1. monoclinic C₁₀H₁₀Br₄ (space group P2₁/c), P = 2 GPa: r2SCAN+D3(BJ) longest distance from Br to its first shell of neighbours 1.990 Å, change in volume -10.17 %
2. orthorhombic C₇BrF₄N (space group Pna2₁), P = 2 GPa: HSE06+D3 longest distance from Br to its first shell of neighbours 1.849 Å, change in volume -12.36 %
3. monoclinic gallium dibromide (GaBr₂) (space group C2/m): r2SCAN+rVV10 longest distance from Br to its first shell of neighbours 2.481 Å
4. C7H5Br2NO2 (space group P-1), -1% uniaxial strain along [010]: r2SCAN+D3(BJ) longest distance from Br to its first shell of neighbours 1.897 Å, mean transverse strain 0.261 %